Simulation summary

formula	symmetry	system	theory	remark	result
Hf3ZrCr2Mn6	R3m, No. 160	-	r2SCAN meta-GGA	doubtful	net magnetic moment 0.52 μB/atom
CaNb2O6	C2/m, No. 12	(010) surface plane, 5.7-Å-thick slab	r2SCAN+D3(BJ)-ATM	-	ionization energy 6.77 eV